DFT results

[hybrid DFT (HSE06)] MoIr₃(0001) slab in P6₃/mmc, thickness t = 6.6 Å (remark: doubtful: it includes the strain energy of another functional's geometry): surface energy per unit area = 2.87 J/m2
[vdW-DF3-opt2] HfZr2Tl6Ga3 in Fmmm: average DOS within approximately ±0.4 eV of the Fermi level = 0.391 states/eV per atom
[DFT (LDA)] FeAl₆Si₂ in P6̄2m: average DOS within approximately ±0.2 eV of the Fermi level = 0.317 states/eV per atom
[HISS] Ca₃MgN in Pm3̄m: average DOS within approximately ±0.4 eV of the Fermi level = 0.470 states/eV per atom
[DFT (LDA)] CaMg₂AsSb in P3m1, neutral Ca-on-Mg antisite (Ca_{Mg}) (4-fold site), 45-atom supercell, referenced to the pure elements (remark: doubtful: it includes the strain energy of another functional's geometry): defect formation enthalpy ΔH_f = -0.44 eV
[hybrid DFT (HSE06)] Pt₂AgIrCu₄Al₁₂ in Cm: volume per atom = 15.5 A^3/atom
[PET-MAD-S 1.6 (machine-learned potential)] Ir(0001) slab in P6₃/mmc, thickness t = 11.1 Å: surface energy per unit area = 2.61 J/m2
[hybrid DFT (HSE06)] TiNbPdZn in P4mm, neutral Pd-on-Nb antisite, 32-atom cell (remark: doubtful: the average over energy may be far from the value at the Fermi level itself, and can even change the other way): average DOS within approximately ±0.4 eV of the Fermi level = 0.497 states/eV per atom
[SevenNet-0 (machine-learned potential)] CrIr₇ in Fm3̄m, substitutional Co on the Cr site (Co_{Cr}), 1/4 substitution: energy of substitution = 1.32 eV
[DFT (r2SCAN)] Ba₂InGa₃ in Fmmm, neutral In-on-Ga antisite (In_{Ga}) (site 1 of 2), 24-atom host supercell: average DOS within approximately ±0.4 eV of the Fermi level = 0.544 states/eV per atom
[r2SCAN+SOC] YbBi2O4I in P4/mmm, neutral I-on-Bi antisite, 32-atom cell: average DOS within approximately ±0.4 eV of the Fermi level = 1.352 states/eV per atom
[DFT-PBEsol] SrScIn, (100) film, about 7 Å thick (on the ordered crystal's own axes): E_vac − E_F = 3.27 eV